Crystal & Symmetry & Functional & Density of states within about 0.2 eV of the Fermi level [states/eV per atom] & Spin polarisation near the Fermi level [%] & Largest spin moment on one atom [μB] \\
\hline
CaIr2O6 & P-31m & MS-B86bl & 0.607 & 63.24 & 0.577 \\